Simulation summary

r²SCAN gives orthorhombic Sr<sub>4</sub>AlSn<sub>8</sub> (Pmm2, #25) a plasma energy ħω_p of 3.90 eV, a Fermi-surface rms average of v<sub>F</sub> of 6.06 ×10⁵ m/s, a bulk resistivity × electron mean free path of 21.5 ×10⁻¹⁶ Ω m², a minimum plasma energy ħω_p of 1.27 eV, a maximum plasma energy ħω_p of 4.76 eV and a ρ<sub>0λ</sub> along the best axis of 14.7 ×10⁻¹⁶ Ω m².
r²SCAN predicts that hexagonal Hf<sub>4</sub>InC<sub>2</sub>Te (P-6m2, #187) has an imaginary part of the dielectric constant due to interband transitions at 0.5 eV of 43, an imaginary part of the dielectric constant due to interband transitions at 0.75 eV of 44, an imaginary part of the dielectric constant due to interband transitions at 1 eV of 34, an imaginary part of the dielectric constant due to interband transitions at 1.25 eV of 29, an imaginary part of the dielectric constant due to interband transitions at 1.5 eV of 19 and an imaginary part of the dielectric constant due to interband transitions at 2 eV of 14.